Calculated properties

## Ca₂Au₁₂Zn₅ intermetallic (#166)
DFT-r2SCAN results
electric field gradient Vzz at Ca: 2.04 ×10²¹ V/m²
ηQ(Ca): 0.00
Ca NQCC (absolute value): 2.01 MHz
highest ν_NQR(Ca): 0.431 MHz

## AcScGeO₅ (#15)
DFT-r2SCAN results
electric field gradient Vzz at Sc: -10.3 ×10²¹ V/m²
ηQ(Sc): 0.12
Sc NQCC (absolute value): 54.8 MHz
highest ν_NQR(Sc): 11.7 MHz
electric field gradient Vzz at Ac: 50.8 ×10²¹ V/m²
ηQ(Ac): 0.44

## Y2ScGaN (P4/mmm)
DFT-r2SCAN results
electric field gradient Vzz at Ga: -2.96 ×10²¹ V/m²
ηQ(Ga): 0.00
Ga NQCC (absolute value): 12.2 MHz
highest ν_NQR(Ga): 6.12 MHz
electric field gradient Vzz at N: 0.09 ×10²¹ V/m²
ηQ(N): 0.00

## CsPCl₆ (#166)
r2SCAN+rVV10 results
electric field gradient Vzz at Cl: 30.3 ×10²¹ V/m²
ηQ(Cl): 0.05
Cl NQCC (absolute value): 59.9 MHz
highest ν_NQR(Cl): 30.0 MHz

## ErTi₂Ga₄ intermetallic (#139)
DFT-r2SCAN results
electric field gradient Vzz at Ti: -2.50 ×10²¹ V/m²
ηQ(Ti): 0.00
Ti NQCC (absolute value): 14.9 MHz
highest ν_NQR(Ti): 3.20 MHz
electric field gradient Vzz at Ga: -6.65 ×10²¹ V/m²
ηQ(Ga): 0.37

## CaCoP2O7 (P-1)
r2SCAN+U results
electric field gradient Vzz at Ca: 3.52 ×10²¹ V/m²
ηQ(Ca): 0.34
Ca NQCC (absolute value): 3.47 MHz
highest ν_NQR(Ca): 0.736 MHz
electric field gradient Vzz at Co: 8.85 ×10²¹ V/m²
ηQ(Co): 0.51

## La₆SiP₄ (#63)
r2SCAN+rVV10 results
electric field gradient Vzz at Si: -2.29 ×10²¹ V/m²
ηQ(Si): 0.66

## KTlHg₂Cl₆ (potassium thallium mercury chloride) (#15)
r2SCAN+rVV10 results
electric field gradient Vzz at K: -0.31 ×10²¹ V/m²
ηQ(K): 0.91
K NQCC (absolute value): 0.457 MHz
highest ν_NQR(K): 0.258 MHz
electric field gradient Vzz at Tl: -4.74 ×10²¹ V/m²
ηQ(Tl): 0.56

## AsTeSe₃ (#11)
r2SCAN+rVV10 results
electric field gradient Vzz at As: -5.01 ×10²¹ V/m²
ηQ(As): 0.35
As NQCC (absolute value): 37.7 MHz
highest ν_NQR(As): 19.2 MHz
electric field gradient Vzz at Te: -58.7 ×10²¹ V/m²
ηQ(Te): 0.03

## SrIrPdIn₂ intermetallic (#129)
DFT-r2SCAN results
electric field gradient Vzz at Sr: 2.76 ×10²¹ V/m²
ηQ(Sr): 0.00
Sr NQCC (absolute value): 20.4 MHz
highest ν_NQR(Sr): 3.39 MHz
electric field gradient Vzz at Pd: 5.63 ×10²¹ V/m²
ηQ(Pd): 0.00

## KCu2Mg2V3O12 (C2/c)
r2SCAN+U results
electric field gradient Vzz at K: -2.16 ×10²¹ V/m²
ηQ(K): 0.21
K NQCC (absolute value): 3.14 MHz
highest ν_NQR(K): 1.58 MHz
electric field gradient Vzz at Mg: 1.20 ×10²¹ V/m²
ηQ(Mg): 0.26

## C₈H₆CuN₈ (#15)
r2SCAN+rVV10 results
electric field gradient Vzz at Cu: -12.5 ×10²¹ V/m²
ηQ(Cu): 0.31
Cu NQCC (absolute value): 66.5 MHz
highest ν_NQR(Cu): 33.8 MHz

## Pd5CuZn6 (Cmmm)
DFT-r2SCAN results
electric field gradient Vzz at Cu: 3.19 ×10²¹ V/m²
ηQ(Cu): 0.07
Cu NQCC (absolute value): 17.0 MHz
highest ν_NQR(Cu): 8.50 MHz

## Ta5Nb (Cmmm)
DFT-r2SCAN results
electric field gradient Vzz at Nb: 0.77 ×10²¹ V/m²
ηQ(Nb): 0.10
Nb NQCC (absolute value): 5.98 MHz
highest ν_NQR(Nb): 0.996 MHz

## FeCo5Ga6 (Immm)
DFT-r2SCAN results
electric field gradient Vzz at Fe: -0.42 ×10²¹ V/m²
ηQ(Fe): 0.97

## EuMnOSe (#36)
DFT-r2SCAN results
electric field gradient Vzz at Se: -5.93 ×10²¹ V/m²
ηQ(Se): 0.13